{"formula": "Mo3Co4Ni5", "sg": "P4/mmm", "case": "-0.75% uniaxial strain along [110]", "xc": "PBEsol", "DOS within ~0.4 eV of E_F [states/eV per atom]": 1.278, "ΔE vs. the undeformed cell [meV atom⁻¹]": 0.584, "uniaxial normal stress (compression negative) [GPa]": -2.308}